CoIrSi2(001) surface (space group P21, No. 4), 9.2 Å thin film by PBEsol => work function φ 4.74 eV
AlAu(100) surface (space group P21/m, No. 11), 19.1 Å thin film by PBE => work function φ 4.26 eV
hcp Ag(10-10) surface (space group P63/mmc, No. 194), 7.5 Å thin film by PBEsol => work function φ 4.56 eV [experiment: Ag (phase not stated): work function = 4.26 eV (polycrystal, not well substantiated, photoelectric)]
Ta, (111) film, about 13 Å thick, with Au for the outermost Ta by PBE => work function φ 4.55 eV
IrO2 (space group P42/mnm), (100) surface, 6.8 Å film by PBE => work function φ 6.22 eV
InAg(100) surface (space group C2/m, No. 12), 7.2 Å thin film by WC => work function φ 4.26 eV
NiPt2Te3, (100) film, approximately 8 Å thick, indexed in the unit cell of the ordered structure by PBE => work function φ 4.72 eV
ordered Hf0.5Ti0.5Si2(010) surface (space group Amm2, No. 38), 3.6 Å thin film by PBE => work function φ 4.52 eV
Ru2NbTi(110) surface (space group P4/mmm, No. 123), 4.3 Å thin film by RPBE => work function φ 3.88 eV
SnTiSe4 (space group Pmn21, No. 31), sheet, layer count 2 by rVV10 => work function φ 5.90 eV
FeLaSi, (100) film, approximately 8 Å thick, indexed in the unit cell of the ordered structure by r2SCAN+rVV10 => work function φ 3.27 eV
Fe3Sn (space group P63/mmc), (0001) surface, 8.5 Å film by PBE => work function φ 4.52 eV